First-principles data

Task: estimate the DFT-LDA result for tetragonal ordered AlAs0.5Sb0.5 [#122] (remark: doubtful: it includes the strain energy of another functional's geometry).
Answer: formation energy from the elements -0.3 eV/atom

Task: estimate the DFT (PBEsol) result for germanium replacing aluminum (next to 6 Al, 2 Pt and 6 Rh) in monoclinic Al6PtRh5 [#12] (1-in-18 replacement).
Answer: average DOS within approximately ±0.4 eV of the Fermi level 0.312 states/eV per atom

Task: estimate the r2SCAN meta-GGA result for a (11-20)-oriented surface of trigonal Cu5Ni [#164] (5.0 Å thick film).
Answer: net magnetization 0.1 μB/atom

Task: estimate the vdW-DF3-opt1 result for a two-dimensional (2D) nanosheet of rhombohedral VSe2H [#160] (1 monolayer).
Answer: IP 6.1 eV

Task: estimate the DFT-LDA result for a two-dimensional (2D) nanosheet of monoclinic gallium monosulfide (GaS) [#12] (1 monolayer).
Answer: CBM effective mass 0.29 m₀

Q: What does vdW-DF3-opt2 give for a neutral N vacancy (next to 4 Al and 2 In) in InAl3N4 [Cmmm] (32-atom cell)?
A: The calculated max. energy gap near EF is 2.306 eV and the calculated energy gap between occupied and unoccupied states is 0.000 eV.

Task: estimate the r²SCAN-L result for a neutral Ta-on-Nb antisite (site 3 of 4) in TaNb7P8 [Cmm2] (32-atom cell).
Answer: average DOS within approximately ±0.4 eV of the Fermi level 0.252 states/eV per atom

Q: What does MS-PBEl give for a (001)-oriented surface of monoclinic IrScO4 [#14] (10.6 Å thick film)?
A: The work function φ is 5.4 eV.

Q: What does HSEsol give for a (100)-oriented surface of orthorhombic Ru2ScKO6 [#44] (8.4 Å thick film)?
A: The largest local magnetic moment (spin contribution) is 1.197 μB.

Task: estimate the DFT (PBEsol) result for the (100) surface of Sr2TaO4 [I4/mmm] (4.0 Å film).
Answer: work function φ 2.4 eV

Q: What does PET-MAD-S 1.6 (machine-learned potential) give for tetragonal GaRhSr [#129] (remark: without LO-TO splitting)?
A: The top zone-centre optical mode is 228 cm-1.

Task: estimate the mBEEF result for NbWMoS6 [P3m1].
Answer: average DOS within approximately ±0.4 eV of the Fermi level 0.252 states/eV per atom